Compound & Symmetry & Case & Theory & Remark & Result \\
\hline
Ta2Ru3Sn2 & R3m & at 600 K & r2SCAN & - & lattice thermal conductivity along the a axis 5.2 W/m·K; lattice thermal conductivity along the b axis 5.2 W/m·K; κph ∥ c 5.1 W/m·K \\
nickel monophosphide & Pbca, no. 61 & - & r2SCAN with spin–orbit coupling & The undoped crystal's own electrons and holes change the coefficient by 10 μV/K or more up to 10²¹ per cm³ at 300 K, up to 10²¹ at 600 K and up to 10²¹ at 900 K, and the second set's often at heavier doping and lower temperature too. Those values, of which some even have their sign reversed, hang on the overlap, and on giving electrons and holes the same relaxation time. r2SCAN can close a real gap. HSE06 gives these bands no gap & undoped a-axis Seebeck coefficient at 300 K -21 μV/K; undoped a-axis Seebeck coefficient at 600 K -39 μV/K; undoped a-axis Seebeck coefficient at 900 K -53 μV/K; Seebeck coefficient Sb of the undoped material at 300 K -1 μV/K; Seebeck coefficient Sb of the undoped material at 600 K 2 μV/K; Seebeck coefficient Sb of the undoped material at 900 K 8 μV/K \\
Sr2Sn2AsP & P4mm, no. 99 & - & PBEsol with spin–orbit coupling & - & superconducting Tc for a Coulomb pseudopotential of 0.10 0.99 K; superconducting Tc for a Coulomb pseudopotential of 0.16 0.28 K \\
Y3AuO6 & P-1, no. 2 & n-type conduction & HSE06 with spin–orbit coupling & - & Seebeck coefficient at 900 K and a carrier concentration of 1e+18 cm⁻³ -745 μV/K; Seebeck coefficient at 900 K and a carrier concentration of 1e+19 cm⁻³ -546 μV/K; Seebeck coefficient at 900 K and a carrier concentration of 1e+20 cm⁻³ -348 μV/K; Seebeck coefficient at 900 K and a carrier concentration of 1e+21 cm⁻³ -151 μV/K \\
ScGaAl2S6 & C2/c & at 300 K & r2SCAN & - & lattice thermal conductivity along the a axis within a single 100 nm grain 0.96 W/m·K; κL ∥ b (within one 100 nm grain) 0.87 W/m·K; κL along c in a single 100 nm grain 1.3 W/m·K \\
CuIrF6 & P-1, no. 2 & at 300 K & r2SCAN & - & median group velocity of heat-carrying phonons along the direction of highest thermal conductivity 2.7 km/s; median relaxation time of heat-carrying phonons along the highest-κ direction 8.4 ps \\
cubic perovskite cesium calcium bromide & - & p-type conduction & r2SCAN with spin–orbit coupling & - & Seebeck coefficient at 300 K and a carrier concentration of 1e+18 cm⁻³ 655 μV/K; Seebeck coefficient at 300 K and a carrier concentration of 1e+19 cm⁻³ 458 μV/K; Seebeck coefficient at 300 K and a carrier concentration of 1e+20 cm⁻³ 268 μV/K; Seebeck coefficient at 300 K and a carrier concentration of 1e+21 cm⁻³ 114 μV/K \\
NH4V(HPO3)2 & Cmc21 & - & r2SCAN+U+rVV10 and HSE06 & - & static dielectric constant ε0 6.7 \\
Ca3Cu2O4Br2 & I4/mmm, no. 139 & at 600 K & r2SCAN+rVV10 & - & cubic anharmonic force as a percentage of the harmonic force at classical thermal displacements 25; four-phonon scattering as a percentage of all scattering of heat-carrying phonons 17; wave-like tunneling share of κL in percent 17 \\
Be2Ge2AsP3 & C2, no. 5 & - & r2SCAN & - & frequency of the most intense Raman mode 263 cm-1; percentage contribution of the strongest mode to the total integrated Raman intensity 19; scattering efficiency of the strongest Raman line 2800 ×10⁻⁹ per cm per sr; total Raman scattering efficiency 15000 ×10⁻⁹ per cm per sr; mean optical dielectric constant 9.96 \\
beta-Sr2SiO4 & P21/c & - & r2SCAN & - & dE_g/dT at 300 K -1.58 meV/K; zero-point motion correction to the bandgap -651 meV; Eg(300 K) − Eg(static lattice) -936 meV; change in band gap from 0 to 300 K -285 meV; mean optical dielectric constant 3.10 \\
ScUS3 & Cmcm, no. 63 & at 600 K & r2SCAN & - & cubic anharmonic force as a percentage of the harmonic force at classical thermal displacements 23; four-phonon scattering as a percentage of all scattering of heat-carrying phonons 15; wave-like tunneling share of κL in percent 9 \\
PbPtF6 & R-3m & - & HSE06 & - & electronic part of the relative permittivity (εel) 3.13; n 1.77; birefringence 0.108; electronic zero-frequency reflectivity R(0) 0.077; electronic polarizability αe 10.8 Å³ per formula unit \\
ilmenite-type magnesium metagermanate & R-3, no. 148 & - & r2SCAN & - & Fröhlich binding energy for holes 431 meV; electron polaron binding energy (Fröhlich model) 129 meV \\
orthorhombic zinc tantalate & - & at 300 K & r2SCAN & - & cubic anharmonic force as a percentage of the harmonic force at classical thermal displacements 14; four-phonon scattering as a percentage of all scattering of heat-carrying phonons 9; wave-like tunneling share of κL in percent 20 \\
MgFe2O5 & Cmcm & - & r2SCAN+U & - & √⟨u_a²⟩ of Mg at 298 K 0.082 Å; Mg rms displacement from equilibrium along b, ⟨u_b²⟩^(1/2), at 298 K 0.076 Å; rms vibrational amplitude of magnesium in the c direction at 298 K 0.067 Å; √⟨u_a²⟩ of Fe at 298 K 0.069 Å; Fe rms displacement from equilibrium along b, ⟨u_b²⟩^(1/2), at 298 K 0.060 Å; rms vibrational amplitude of iron in the c direction at 298 K 0.064 Å \\